Simulation summary

initially bare Mo(110), after adsorbing 14.3 Cl per nm², reaction Cl(g) → Cl(surface), 0.84 nm² cell by RPBE//r²SCAN+rVV10 (remark: r2SCAN+rVV10 missed its lab check; a rebuilt layer, which a real surface needn't reach) => average reaction energy from zero to this coverage -2.90 eV
wurtzite GaN with Gd on 16.7% of the cation sites, stress-free, one quasi-random Ga40Gd8N48 cell, uniform polarization reversal through the layered hexagonal structure by r²SCAN+rVV10 (remark: this method missed its lab check; real films switch at far lower fields) => intrinsic coercive field from the maximum slope of the switching path, forward 31.1 MV/cm, intrinsic Ec from the steepest slope of the path (backward) 30.7 MV/cm
reaction SiCl* → Cl* + Si* on Si-terminated hexagonal MoSi2(10-11) by rev-vdW-DF2 => breaking Si-Cl bond distance at the TS 2.51 angstrom, absolute value of the transition-state imaginary frequency, frozen slab 99 cm⁻¹, net QTAIM charge on the adsorbate in the transition state -0.44 e, zero-point energy contribution to the forward activation barrier -0.02 eV
Si on the W site at the (112)[1-10] symmetric tilt grain boundary in C11b WSi2, one antisite atom per 0.82 nm² by r2SCAN meta-GGA (remark: not checked against measurements; the antisite atom relaxes over 1 Å off that site) => energy of the solute at its most stable segregation site minus that on a substitutional site in bulk WSi2 -2.89 eV
hydroxylated m-ZrO2(-111), bridging OH coverage 4.5 nm⁻², reaction C4H12NOSi* + H2O → C4H13NOSi + OH* at a full inhibitor layer of bis(dimethylamino)dimethylsilane (bound by SiMe2(NMe2)2 + H* → SiC4H12N* + C2H7N; 2.3 per nm²), 1.33 nm² cell by r²SCAN+rVV10 (remark: this method missed its lab check on layers' densities and losses; a higher saddle may lie on the way) => ETS − EIS, with the adsorbed state as initial state (IS) 1.52 eV, ETS relative to the separated reactants 0.47 eV
RuAl (ruthenium aluminide) (Pm-3m, #221), step along [011] on the Al-terminated (100) surface, unreconstructed, one layer high, from the vicinal (5 -1 1) surface with terraces 10.5 Å wide, third lowest-energy edge termination in PBEsol at midway chemical potentials, whose least coordinated atom is Al with 7 neighbours, with 1 fewer Al atom per period than the crystal and its terraces would have by LDA on rescaled PBEsol geometries (remark: such dipoles came out smaller than the few measured ones) => step dipole moment per repeat unit (positive when it reduces the work function) -0.925 D
gas-phase dissociation Se(iPr)⁺ → Se + iPr⁺ by ωB97M-V//ωB97X-D3(BJ) (remark: not checked against measurements) => reaction energy for dissociation at 0 K 1.24 eV
amorphous InGaZnO4 with a low mass density of 4.75 g cm⁻³, Zn atom (bonded to 4 O; 3.02 Å from the defect) at interstitial H (charge +1; as a hydroxyl; nearest metals In at 2.6 Å, In at 2.6 Å, Zn at 2.8 Å, In at 2.8 Å and Zn at 3.0 Å) by HSE06 on r²SCAN geometries (remark: such values missed their lab check; a learned potential made the glass) => electric quadrupole interaction constant C_Q(⁶⁷Zn) -38.1 MHz
CdTiO3 crystallized as a defect pyrochlore, stress-free by DFT-LDA (remark: not checked against measurements; the defect-pyrochlore cell is probably only metastable; the defect-pyrochlore cell's phonons weren't tested) => ΔE vs. perovskite 1558.7 meV per formula unit
clean (111)-oriented CoSi2 surface terminating in a silicon–cobalt–silicon triple layer, removal of one surface atom as Co(g), 1.10 nm² cell by rev-vdW-DF2//r²SCAN+rVV10 (remark: not checked against measurements; an upper bound) => lowest removal energy found among the sites, with any ligands supplied by the surface 6.63 eV
amorphous AlOF, ligand transfer F* + AlCl(CH3)2 → CH3* + AlFCl(CH3), which hands CH3 to a top Al atom (originally bonded to 4 F and 2 O), 1.39 nm² cell by transition-state theory on RPBE//r²SCAN+rVV10 (remark: r2SCAN+rVV10 missed its lab check on barriers; a higher saddle may lie on the way; a lower path may exist; one site of one small amorphous model; other bonds change too; the barrier may be largely the molecule's release from another site; the products lie above the transition state; the starting site has a lower form) => log10 k (k in s⁻¹) at 150 °C, starting from the adsorbed state -24.8, log10 k (k in s⁻¹) at 250 °C, starting from the adsorbed state -17.8, log10 k (k in s⁻¹) at 350 °C, starting from the adsorbed state -13.1
hexafluorobutadiene adsorbed on bare Cu2O(111), coverage 0.81 per nm², intact by r²SCAN+rVV10 (remark: the surface is metastable, as it has a lower form; a bond of the surface opens) => energy cost of deforming the surface to its adsorbed geometry 3.74 eV, adsorbate deformation energy 3.32 eV, interaction energy of the deformed adsorbate and surface -9.49 eV, nonlocal correlation contribution to the adsorption energy (dispersion) -0.51 eV
Ga-Zn-O in the amorphous phase (Ga:Zn at. ratio 1:5), Zn atom (neighbours O at 1.90, 1.90, 2.09 and 2.13 Å; nearest metal Ga at 2.74 Å; 2.23 Å from the defect) at an O vacancy (charge +1; the missing O was bonded to 1 Ga and 3 Zn; nearest metals Ga at 1.5 Å, Zn at 1.9 Å, Zn at 2.2 Å, Zn at 2.3 Å and Zn at 3.4 Å) by HSE06 on r²SCAN geometries (remark: not checked against measurements; a learned potential made the glass; the isotropic part lacks core polarization; this form is never the stable one in HSE06) => isotropic ⁶⁷Zn hyperfine coupling constant -9.0 MHz, principal ⁶⁷Zn hyperfine coupling constant of smallest magnitude -6.8 MHz, principal ⁶⁷Zn hyperfine coupling constant of intermediate magnitude -9.1 MHz, largest-magnitude ⁶⁷Zn A-tensor principal component -11.0 MHz
amorphous HfO2 with 6.7 OH per nm², reaction Ta(NMe2)5 → Ta(NMe2)4* + NMe2* (with one of the surface's OH pulled off it and onto the Ta, so that the unit has no bond to the surface; Ta(NMe2)5 = pentakis(dimethylamido)tantalum), 1.19 nm² cell by HSE06-D3(BJ)//r²SCAN+rVV10 (remark: r2SCAN+rVV10 missed its lab check on barriers; a lower, reacted state exists; one patch of a glass that a learned potential made) => ETS − EIS, with the adsorbed state as initial state (IS) 0.96 eV
lithium–thallium neutral-atom pair in isolation, lowest electronic state found by scalar-relativistic r²SCAN => HOMO energy at 0.4 Å -5.72 eV, HOMO energy at 0.45 Å -5.68 eV, HOMO energy at 0.5 Å -5.67 eV, HOMO energy at 0.6 Å -5.64 eV, HOMO energy at 0.7 Å -5.45 eV, HOMO energy at 0.8 Å -5.08 eV
In-Zn-O in the amorphous phase (In:Zn at. ratio 1:3), O atom (bonded to 3 In and 1 Zn; 3.90 Å from the defect) at interstitial H (charge +1; as a hydroxyl; nearest metals Zn at 2.5 Å, In at 2.6 Å, Zn at 2.6 Å, Zn at 2.6 Å and Zn at 2.6 Å) by HSE06 on r²SCAN geometries (remark: such values missed their lab check; a learned potential made the glass; the sign means little, as η is near 1) => NQCC C_Q for ¹⁷O -1.92 MHz